DFT results

1. Ga–As bond oxidation in Ga(OH)2(H2O)-AsH2 (GaAs cluster model) by aqueous H2O2, 1 further explicit water, etchant at 1 mol/L, multistep oxidation: r²SCAN-D4/SMD//B3LYP-D4 (remark: this method missed its lab check; the change with temperature is unreliable; B3LYP-D4 and ωB97M-V disagree, so the saddle may be misplaced; the metal has fewer neighbors than in many solids, so may react far more easily than its film; the metal may hold too few waters; ωB97M-V's barriers on metals are below measured ones) log10 k (Eyring, per bond, k in s⁻¹, 80 °C, 1 M etchant) 1.9
2. aqueous cleavage of the Si-O bond of Si-OH at a corner of the cage Si4O6, whose other corners bear H (a cluster model of SiO2) by water, 3 further explicit waters, in pure water, associative path: r²SCAN-D4/SMD//B3LYP-D4 (remark: this method missed its lab check; the change with temperature is unreliable) base-10 logarithm of the per-bond Eyring rate (s⁻¹) in neat water at 80 °C 6.0, base-10 logarithm of the per-bond Eyring rate (s⁻¹) in neat water at 160 °C 5.6
3. wet-etch step in which aqueous OH⁻ breaks the In-N bond of the InN cluster model In(OH)F(H2O)-NHIn(OH)2(H2O), 3 further explicit waters, etchant at 1 mol/L, hydrolysis: r²SCAN-D4/SMD//B3LYP-D4 (remark: this method missed its lab check; the change with temperature is unreliable; the metal has fewer neighbors than in many solids, so may react far more easily than its film; the metal may hold too few waters; ωB97M-V's barriers on metals are below measured ones; forms with a further bridge, which can be much lower, were left out) log10 k (Eyring, per bond, k in s⁻¹, 80 °C, 1 M etchant) 3.1
4. the aqueous oxidation of the Si-Si bond of SiF-Si at a corner of a ten-atom cage cut from silicon and capped with H, as on a (111) face (a cluster model of silicon) by H2O2 with HCl, 3 further explicit waters, etchant at 1 mol/L, its parts already together, multistep oxidation: PBE0-D3(BJ)/SMD//B3LYP-D4 (remark: this method missed its lab check; the change with temperature is unreliable) decadic logarithm of the Eyring–Polanyi rate per bond in s⁻¹ at 80 °C with the pre-formed etchant complex at 1 mol dm⁻³ -2.3
5. Si–Si bond-breaking reaction of NH4⁺/F⁻ with SiH2(OH)-SiH3, a cluster model for silicon, in water, 3 further explicit waters, etchant at 1 mol/L, its parts already together, associative path: r²SCAN-D4/SMD//B3LYP-D4 (remark: this method missed its lab check; the change with temperature is unreliable) decadic logarithm of the Eyring–Polanyi rate per bond in s⁻¹ at 80 °C with the pre-formed etchant complex at 1 mol dm⁻³ 3.0
6. the aqueous cleavage of the Si-O bond of SiF3-OSiH3 (a cluster model of SiO2) by H3PO4, 1 further explicit water, etchant at 1 mol/L, associative path: ωB97M-V/C-PCM//B3LYP-D4 (remark: this method missed its lab check; the change with temperature is unreliable) log10 k (Eyring, per bond, k in s⁻¹, 80 °C, 1 M etchant) 3.1, log10 k (Eyring, per bond, k in s⁻¹, 160 °C, 1 M etchant) 3.0
7. Si–O bond scission in aqueous Si(OSiH3)F2-OSiH3, a molecular model of SiO2, by H2O with the aid of H3PO4, 3 further explicit waters, etchant at 1 mol/L, associative path: ωB97M-V/C-PCM//B3LYP-D4 (remark: this method missed its lab check) log10 k (Eyring, per bond, k in s⁻¹, 25 °C, 1 M etchant) 2.5
8. the aqueous cleavage of the Sn-O bond of Sn(OH)3-OSn(OH)2CH3 (a cluster model of a tin-oxo resist) by HCl, 3 further explicit waters, etchant at 1 mol/L, its parts already together, a path on which the metal first binds the new group: r²SCAN-D4/SMD//B3LYP-D4 (remark: this method missed its lab check; the metal has fewer neighbors than in many solids, so may react far more easily than its film; the metal may hold too few waters; ωB97M-V's barriers on metals are below measured ones; forms with a further bridge, which can be much lower, were left out) decadic logarithm of the Eyring–Polanyi rate per bond in s⁻¹ at 25 °C with the pre-formed etchant complex at 1 mol dm⁻³ 6.9
9. Si-Si cleavage reaction between F⁻(aq) and the SiH(SiH3)2-SiH3 cluster model of silicon, 1 further explicit water, etchant at 1 mol/L, associative path: PBE0-D3(BJ)/SMD//B3LYP-D4 (remark: this method missed its lab check; the change with temperature is unreliable; with so few waters the barrier may be far off) log10 k (Eyring, per bond, k in s⁻¹, 80 °C, 1 M etchant) -0.7
10. the aqueous oxidation of the Ge-Si bond of GeH(SiH3)2-SiH3 (a cluster model of SiGe) by peracetic acid, 3 further explicit waters, etchant at 1 mol/L, one-step oxidation: ωB97M-V/SMD//B3LYP-D4 (remark: this method missed its lab check; ωB97M-V's barriers for Ge and SiGe are far above those from measured etch rates) log10 k (Eyring, per bond, k in s⁻¹, 25 °C, 1 M etchant) -6.0, per-bond log_10(k_TST/L mol⁻¹ s⁻¹) at 25 °C in the dilute limit -6.0
11. wet-etch step in which HF in water breaks the Ge-O bond of Ge(OH)3-OSiH3 (cluster model of the oxide formed on SiGe), 4 further explicit waters, etchant at 1 mol/L, associative path: LC-ωPBE-D3(BJ)/SMD//B3LYP-D4 (remark: this method missed its lab check; the change with temperature is unreliable) log10 k (Eyring, per bond, k in s⁻¹, 80 °C, 1 M etchant) 4.5
12. the aqueous cleavage of the Si-O bond of Si(OH)F2-OSi(OH)3 (a cluster model of SiO2) by HO2⁻ (keeping its O-O bond), 3 further explicit waters, etchant at 1 mol/L, associative path: ωB97M-V/C-PCM//B3LYP-D4 (remark: this method missed its lab check; the change with temperature is unreliable) log10 k (Eyring, per bond, k in s⁻¹, 80 °C, 1 M etchant) 0.0